DFT results

compound	symmetry	method	remark	relative change in magnetic moment per unit volumetric strain, (dM/M)/(dV/V)	B [GPa]
orthorhombic TbMn2	Cmcm	r²SCAN	4f moments left out	0.72	53.6
monoclinic Sc2Zr3Co2	C2/m	r²SCAN	-	2.23	89.2
tetragonal Ba2RhN	P4/mmm	r2SCAN+rVV10	-	-3.12	49.1
tetragonal Ti5NbSb2	P-4m2	r²SCAN	-	1.49	128
eta-carbide W3Co3C	-	r²SCAN	-	2.04	294
MoFeB2	Amm2	r²SCAN	-	1.67	268
triclinic CuVO3F	P-1	r²SCAN	-	0.01	94.0
tetragonal MnFe2Pt	I4/mmm	r²SCAN	-	0.68	159
trigonal Ti3FeCo2	P-3m1	r²SCAN	-	2.98	151
Sc5Mg4Ag	P4/mmm	r²SCAN	-	1.94	56.1
monoclinic Ba3CaPt2O9	C2/c	r²SCAN	-	0.03	95.9
TiTa3Nb4	P4/mmm	r²SCAN	-	11.1	169
monoclinic Sc4CoRh	C2/c	r²SCAN	-	2.21	76.4
Ti4NbIn5	P4/mmm	r²SCAN	-	4.06	99.3
monoclinic Y6Ga2O	P21/c	r²SCAN	-	0.10	63.6
Sr3CoMn2O9	C2/m	r2SCAN+U	-	0.11	172